The reaction O-H* + SiH(NMe2)3 → O-SiH(NMe2)2* + HNMe2 (first ligand exchange) on OH/H-terminated Si(100)-(2×1) (one of each per dimer, all OH on the same side of the dimer row) (1.18 nm² surface cell) was studied in HSE06-D3(BJ)//r2SCAN+rVV10 (remark: its k-points omit Γ, so the gap may be too wide), where its vacuum-referenced LUMO level of the slab after the step and desorption of any gaseous product equals -2.80 eV.
The etch step (*O)3Si(CH3) + H2O(g) → (*O)3Si(OH) + CH4(g) (H2O replacing CH3) on α-cristobalite SiO2(101) with 4.9 Si-CH3 per nm² (1.63 nm² supercell) was studied in HSE06-D3(BJ)//r2SCAN+rVV10, where its vacuum-referenced energy of the slab's lowest unoccupied state after reaction and desorption of any volatile product equals -0.84 eV.
The reaction N-H* + SiMe3(NHSiMe3) → N-SiMe2(NHSiMe3)* + CH4 (first ligand exchange) on (0001) surface of β-Si₃N₄ covered with NH₂ (6.0 nm⁻²) and NH (6.0 nm⁻²) (1.50 nm² surface cell) was studied in HSE06-D3(BJ)//r2SCAN+rVV10, where its vacuum-referenced LUMO level of the slab after the step and desorption of any gaseous product equals -0.91 eV.
Within r2SCAN+rVV10, the etch step (*Ge)(*GeH)GeF2 + HF(g) + H2O(g) → (*Ge)GeF3 + *GeH2 + H2O(g) (HF breaking the Ge-Ge chain bond, with H2O as the proton's relay; once the site has reacted with 1 HF) on H-terminated Ge(110) (one H per surface Ge atom) (1.36 nm² supercell) (remark: its k-points omit Γ, so the gap may be too wide) is found to have a vacuum-referenced energy of the slab's lowest unoccupied state after reaction and desorption of any volatile product of -3.73 eV.